| Compound | Symmetry | Functional | Result |
|---|---|---|---|
| tetragonal CrNi₁₄Al | P4/mmm, tetragonal | r²SCAN | mean Bader charge (Cr) 0.84 e; mean Bader charge (Ni) -0.21 e; mean Bader charge (Al) 2.07 e |
| orthorhombic Mn₃Zn₅ | Cmmm, orthorhombic | r²SCAN | mean Bader charge (Mn) 0.37 e; mean Bader charge (Zn) -0.22 e |